Calculated properties

Q: What does r²SCAN+rVV10 give for Ag2MgI4 (space group I-4, no. 82)?
A: The density is 4.93 g/cm3, the formation energy with respect to competing phases is 37 meV/atom and the energy of cohesion is 2.64 eV/atom.